Task: estimate the diffusion Monte Carlo on cohesion (with LDA's fixed nodes, against r2SCAN) result for trigonal CaBe$_{2}$As$_{2}$ in No. 164.
Answer: DMC correction to the cohesive energy -0.25 eV per atom

Q: What does r2SCAN+U give for orthorhombic Mg$_{2}$CoO$_{4}$ in No. 65?
A: The V/N is 10.1 Å3/atom.

Task: estimate the r2SCAN meta-GGA result for monoclinic NaLaScTaO$_{6}$ in No. 7.
Answer: V/N 12.7 Å3/atom

Q: What does r2SCAN+U give for FePtInO5 in Pbam?
A: The V/N is 11.4 Å3/atom.

Q: What does r2SCAN+U give for orthorhombic LuCuO$_{3}$ in No. 57?
A: The magnetic moment is 0.00 μ_B/atom.

Task: estimate the r2SCAN meta-GGA result for tetragonal Li$_{4}$SrLa$_{3}$V$_{6}$O$_{18}$ in No. 123.
Answer: bulk elastic modulus 185 GPa

Task: estimate the HSE06 hybrid DFT result for monoclinic AgHf$_{2}$O$_{3}$(BO$_{3}$) in No. 14.
Answer: formation energy per atom -2.78 eV per atom

Task: estimate the r2SCAN+U result for Li2V2P6O18·14H2O in P1 (remark: the magnetic order is undecided).
Answer: magnetic moment 0.04 μ_B/atom

Task: estimate the r2SCAN meta-GGA result for trigonal Ge$_{2}$TaO$_{6}$ in No. 162.
Answer: mass density 7.69 g/cm³, energy relative to the most stable decomposition products 174 meV atom⁻¹, cohesive energy 5.73 eV per atom and electronic DOS g(E$_{F}$) 0.26 per eV per atom

Task: estimate the HSE06 hybrid DFT result for BiNbReO6 in R3.
Answer: calculated lowest direct bandgap 1.88 eV, mass density 7.72 g/cm³ and energy relative to the most stable decomposition products 144 meV atom⁻¹

Q: What does r2SCAN+rVV10 give for Zn2CrS4 in P21/m?
A: The formation energy per atom is -0.88 eV per atom.

Q: What does r2SCAN+rVV10 give for monoclinic La$_{2}$Mo$_{2}$Te$_{5}$ in No. 12?
A: The magnetic moment is 0.00 μ_B/atom.

Q: What does r2SCAN, by a search for non-collinear orders give for hexagonal MnSc$_{2}$In$_{2}$Al$_{3}$O$_{12}$ in No. 187?
A: The net magnetic moment (non-collinear calculation) is 0.00 μB per formula unit.

Q: What does r2SCAN meta-GGA give for Ti6MnGe in Pmmn?
A: The V/N is 15.8 Å3/atom.

Task: estimate the r2SCAN+rVV10 result for monoclinic Y$_{2}$Zn$_{2}$Se$_{5}$ in No. 12.
Answer: magnetic moment 0.00 μ_B/atom

Task: estimate the r2SCAN meta-GGA result for the (130) face of orthorhombic NbW$_{2}$CoB$_{3}$ in No. 63.
Answer: surface energy σ 3.26 J/m²